1. Fe2TiSi (Fm-3m), electrons: HSE06+SOC absolute Seebeck coefficient S(T = 300 K) at doping level N = 1e+18 cm⁻³ -528 μV K⁻¹, absolute Seebeck coefficient S(T = 300 K) at doping level N = 1e+19 cm⁻³ -335 μV K⁻¹, absolute Seebeck coefficient S(T = 300 K) at doping level N = 1e+20 cm⁻³ -179 μV K⁻¹, absolute Seebeck coefficient S(T = 300 K) at doping level N = 1e+21 cm⁻³ -143 μV K⁻¹
2. Zr4IrAl (I422), 193Ir Mössbauer spectrum: r²SCAN Ir quadrupole splitting -1.50 mm/s, EFG V_zz (Ir) -9.73 ×10²¹ V/m², η of the EFG at Ir 0.00
3. Rb2RhF8 (C2/m): r²SCAN net magnetization 0.09 Bohr magnetons per atom
4. Mn4NiIrAl2 (P-4m2), 193Ir Mössbauer spectrum: r²SCAN Ir quadrupole splitting -0.60 mm/s, EFG V_zz (Ir) -3.87 ×10²¹ V/m², η of the EFG at Ir 0.00
5. La3Au2 (C2/m): r²SCAN average net Bader charge per La atom 1.10 e, average net Bader charge per Au atom -1.66 e
6. Ti3GeO8 (C222): r²SCAN root-mean-square displacement of titanium atoms along a at 298 K 0.063 Å, rms vibrational amplitude of Ti in the b direction at 298 K 0.062 Å, 298 K rms displacement ⟨u_c²⟩^(1/2) of titanium atoms 0.063 Å, root-mean-square displacement of germanium atoms along a at 298 K 0.059 Å, rms vibrational amplitude of Ge in the b direction at 298 K 0.058 Å, 298 K rms displacement ⟨u_c²⟩^(1/2) of germanium atoms 0.059 Å
7. β-hafnium nitride bromide: r2SCAN+SOC intrinsic Seebeck coefficient at 900 K -318 μV K⁻¹
8. TaCo5 (Cmmm): r2SCAN+SOC MAE per unit volume 0.40 MJ/m³, MAE 0.035 meV per magnetic atom, anisotropy field 0.93 T, magnetic hardness parameter √(K/(μ₀M_s²)) 0.66, upper limit of the energy product 232 kJ/m³
9. NaLi3SiO4 (I41/a), O vacancy, site 16f at 0.1 0.41 0.45: HSE06 (remark: further charges may be stable) transition level ε(0/+2) measured from the VBM 3.65 eV, transition level ε(0/+2) measured down from the CBM 2.82 eV
10. V2Co3Zn (P4/mmm): r2SCAN+SOC MAE per unit volume -0.19 MJ/m³, MAE -0.028 meV per magnetic atom
11. hafnium oxysulfide (HfOS) (P2_13), Hf-site Fe (Fe_Hf), optimal growth conditions for forming the defect: r2SCAN with HSE06 band edges defect formation energy at mid-gap 2.00 eV
12. sodium iron arsenide (NaFeAs) (P4/nmm): r2SCAN shifted to the HSE06 gap photon energy at which the direct absorption coefficient reaches 10 μm⁻¹ 2.08 eV, direct absorption coefficient at 589 nm 11 per μm, ideal solar cell efficiency for a 0.5 μm thick absorber with direct absorption only 31.8 %
13. Mn3SnO8 (R-3m): r2SCAN+SOC orbital magnetic moment of manganese with spins along c -0.013 μ_B
14. Nb2RuIr (P4/mmm), 193Ir Mössbauer spectrum: r²SCAN Ir quadrupole splitting 1.58 mm/s, EFG V_zz (Ir) 10.3 ×10²¹ V/m², η of the EFG at Ir 0.00
15. film of Al(001) on NaCl(001) (rock salt type): r2SCAN+rVV10 vertical distance across the interface 3.51 Å
16. cubic Sc2O3 (Ia-3), interstitial Mo, in the growth that favours it most: r2SCAN with HSE06 band edges (remark: further charges may be stable) formation energy in the +2 charge state with the Fermi level at the valence band maximum -1.91 eV, formation energy in the +1 charge state with the Fermi level at the valence band maximum 0.99 eV
17. MnBr2Cl2 (C2/c): r2SCAN+SOC orbital magnetic moment of manganese with spins along [401] 0.015 μ_B, orbital magnetic moment of bromine with spins along [401] -0.007 μ_B, orbital moment of Mn with magnetisation in the [0.04 0 1] direction 0.013 μ_B
18. MoN on 6H-SiC(0001): r²SCAN areal energy density of the interface -1.70 J/m²
19. SrZnSi (P63/mmc), holes: r2SCAN+SOC (remark: The undoped crystal's own electrons and holes change the coefficient by 10 μV/K or more up to 10²⁰ per cm³ at 300 K, up to 10²⁰ at 600 K and up to 10²¹ at 900 K, and the second set's often at heavier doping and lower temperature too. Those values, of which some even have their sign reversed, hang on the overlap, and on giving electrons and holes the same relaxation time. r2SCAN can close a real gap. HSE06 gives these bands no gap) absolute Seebeck coefficient S(T = 300 K) at doping level N = 1e+18 cm⁻³ -8 μV K⁻¹, absolute Seebeck coefficient S(T = 300 K) at doping level N = 1e+19 cm⁻³ -8 μV K⁻¹, absolute Seebeck coefficient S(T = 300 K) at doping level N = 1e+20 cm⁻³ -7 μV K⁻¹
20. CoIr2Te6 (C2/m): r²SCAN EFG V_zz (Ir) 9.41 ×10²¹ V/m², η of the EFG at Ir 0.97
21. LaScPt (P4/nmm): r²SCAN EFG V_zz (Pt) 20.2 ×10²¹ V/m², η of the EFG at Pt 0.00
22. Sr4PtZr3O12 (P-1): r²SCAN effective mass of the electron polaron 1.0 m_e
23. C4H12N12Na2O6 (C2/m), hole transport: HSE06+SOC max. power factor/τ (T = 300 K) 9.7 ×10¹⁰ W/(m K² s), max. power factor/τ (T = 600 K) 8.9 ×10¹⁰ W/(m K² s), max. power factor/τ (T = 900 K) 8.2 ×10¹⁰ W/(m K² s)
24. HfFeRhIn (F-43m): r²SCAN modulus of the Rh atomic spin moment with SO coupling 0.16 μ_B